Simulation summary

non-crystalline InGaZnO$_{4}$ formed by cooling at 270 kelvin per picosecond, O atom (bonded to 1 In and 2 Ga; 2.45 Å from the defect) at interstitial H (charge -1; as H on metal; nearest metals Ga at 1.7 Å, In at 2.0 Å, In at 2.7 Å, Ga at 3.1 Å and Ga at 3.1 Å)
functional: r²SCAN
remark: not checked against measurements; a learned potential made the glass; usually not the lowest form at this charge; without the cell's charged background, about 0.2 eV higher per unit of positive charge; with the core hole its sign may differ
initial-state ΔBE(O 1s) vs. the O mean in the defect-free film: -0.05 eV
O 1s BE shift (initial state only, same atom, defective minus pristine): -0.43 eV